Computed values

According to r2SCAN+SOC, Mg4Sn3 (space group Immm) (at 0.5 GPa) has a computed energy gap of 0.0 eV.

According to MS2, AgGa4AlSe8 (space group P-42m) has a formation energy from the elements of -0.6 eV per atom.